Simulation summary

- SiO2(101) (α-cristobalite, single SiOH: 4.9 nm⁻²), Si atom (in SiH3; bonded to 3 H, and to O of the surface) of the adsorbed product of the step O-H* + Si2H6 → O-SiH3* + SiH4, adsorbed at an areal density of 0.61/nm²: r2SCAN on r2SCAN+rVV10 geometries (remark: the product may have lower forms) Bader charge of Si (ground state) 2.79 e, Bader charge of Si (with the core hole, counting its charge) 2.23 e, adsorbate's gain of Bader electrons with the core hole (which overstates the charge transfer) 0.23
- bare W(110), Si atom (in ClSi; bonded to Cl, and to 4 W of the surface) of reacted Si2Cl6 (split into ClSi (on W), Cl2Si (on W) and 3 × Cl (on W)), coverage 0.88 per nm²: r2SCAN on r2SCAN+rVV10 geometries (remark: other products may be lower) Bader charge of Si (ground state) 0.50 e, Bader charge of Si (with the core hole, counting its charge) -0.15 e, adsorbate's gain of Bader electrons with the core hole (which overstates the charge transfer) 1.41